Simulation summary

(100) FrNaH2 surface [P4/nmm], slab thickness = 13.5 Å
functional: DFT-PBEsol
surface energy σ: 0.2 J/m²

(110) Fe2Ir3Zn surface [P4/mmm], slab thickness = 5.7 Å
functional: DFT (r2SCAN)
remark: doubtful: it includes the strain energy of another functional's geometry
surface energy σ: 2.4 J/m²

(110) YZr2Ga surface [Cmcm], slab thickness = 8.3 Å
functional: HISS
remark: doubtful: it includes the strain energy of another functional's geometry
surface energy σ: 1.6 J/m²

(100) Ni2AuIn2 surface [P4/mbm], slab thickness = 10.3 Å
functional: PET-OMat-S (machine-learned potential)
surface energy σ: 1.3 J/m²

(10-10) Sc3RhPd2Ga3 surface [P-62m], slab thickness = 19.0 Å
functional: BEEF-vdW
remark: doubtful: it includes the strain energy of another functional's geometry
surface energy σ: 1.5 J/m²

(001) TiMoSi surface [Pnma], slab thickness = 12.0 Å
functional: vdW-DF2
remark: doubtful: it includes the strain energy of another functional's geometry
surface energy σ: 2.0 J/m²

(110) TaTcIrAl surface [F-43m], slab thickness = 6.5 Å
functional: rev-vdW-DF2
remark: doubtful: it includes the strain energy of another functional's geometry
surface energy σ: 2.9 J/m²

TiPt2Zn2 [C2/m], (110) surface, 9.8 Å film
functional: SevenNet-l3i5 (machine-learned potential)
surface energy σ: 1.7 J/m²

(101) Rb2NiBr4Cl2 surface [I4/mmm], slab thickness = 5.8 Å
functional: MACE-MPA-0 (machine-learned potential)
surface energy σ: 0.1 J/m²

(10-10) CaSn2Te3 surface [P-3m1], slab thickness = 7.7 Å
functional: r²SCAN+rVV10
surface energy σ: 0.5 J/m²

(101) MgPd5Ag4 surface [P4/mmm], slab thickness = 6.2 Å
functional: PET-OMat-S (machine-learned potential)
surface energy σ: 1.3 J/m²

(100) NbRuAu surface [Cmcm], slab thickness = 6.1 Å
functional: hybrid DFT (HSE06)
remark: doubtful: it includes the strain energy of another functional's geometry
surface energy σ: 2.2 J/m²